Simulation summary

Ba2Pd6BiAs in R-3m was studied in r²SCAN, where its mean Bader charge on barium atoms equals 1.36 e, its mean Bader charge on palladium atoms equals -0.44 e, its mean Bader charge on bismuth atoms equals 0.00 e and its mean Bader charge on arsenic atoms equals -0.07 e. Within r2SCAN+rVV10, Ca2P in I4/mmm is found to have a mean Bader charge on calcium atoms of 1.27 e and a mean Bader charge on phosphorus atoms of -2.16 e. Within r2SCAN+rVV10, C<sub>12</sub>H<sub>11</sub>NO<sub>3</sub> in P-1 is found to have a mean Bader charge on carbon atoms of 0.29 e, a mean Bader charge on hydrogen atoms of 0.13 e, a mean Bader charge on oxygen atoms of -1.22 e and a mean Bader charge on nitrogen atoms of -1.30 e. Within r²SCAN, Ag<sub>3</sub>GeO<sub>4</sub> in P-43n is found to have a mean Bader charge on silver atoms of 0.75 e, a mean Bader charge on germanium atoms of 2.39 e and a mean Bader charge on oxygen atoms of -1.16 e. Within r2SCAN+rVV10, C<sub>24</sub>H<sub>22</sub>I<sub>6</sub>S<sub>6</sub> in P-1 is found to have a mean Bader charge on carbon atoms of -0.11 e, a mean Bader charge on hydrogen atoms of 0.07 e, a mean Bader charge on sulfur atoms of 0.42 e and a mean Bader charge on iodine atoms of -0.23 e. Within r²SCAN, TaLi6RbO6 in R-3m is found to have a mean Bader charge on rubidium atoms of 0.78 e, a mean Bader charge on lithium atoms of 0.88 e, a mean Bader charge on tantalum atoms of 2.99 e and a mean Bader charge on oxygen atoms of -1.51 e. Within r²SCAN, MgAu<sub>2</sub>Al in P4/mmm is found to have a mean Bader charge on magnesium atoms of 1.64 e, a mean Bader charge on gold atoms of -1.65 e and a mean Bader charge on aluminum atoms of 1.65 e. LaTa<sub>3</sub>O<sub>9</sub> in P2<sub>1</sub>/m was studied in r²SCAN, where its mean Bader charge on lanthanum atoms equals 2.25 e, its mean Bader charge on tantalum atoms equals 3.05 e and its mean Bader charge on oxygen atoms equals -1.27 e.